DFT (r2SCAN) gives hexagonal Ag$_{3}$In$_{2}$Sr (space group P6$_{3}$/mmc) a field gradient Vzz (Sr) of -1.65 ×10²¹ V/m², a field gradient's asymmetry (Sr) of 0.00, a quadrupole coupling size (Sr) of 12.1 MHz, a highest NQR line (Sr) of 2.02 MHz, a field gradient Vzz (In) of 7.62 ×10²¹ V/m² and a field gradient's asymmetry (In) of 0.00.